{"compound": "C10H6Br2AgI4N2", "space_group": "P-1, #2", "method": "optB88-vdW", "remark": "doubtful: a missing or small moment may come from starting with too little spin, or none", "calculated electronic band gap [eV]": 0.00}
{"compound": "Ba-Ca-Bi compound BaCaBi", "space_group": "P4/nmm, #129", "method": "r²SCAN", "calculated electronic band gap [eV]": 0.00}
{"compound": "Mg2Al2Se3Te2", "space_group": "P-3m1, #164", "method": "DD-r2SCANH", "calculated electronic band gap [eV]": 3.05}
{"compound": "GeSi5", "space_group": "Fmm2, #42", "system": "on the lattice of SnSi5", "method": "HSE", "calculated electronic band gap [eV]": 0.49}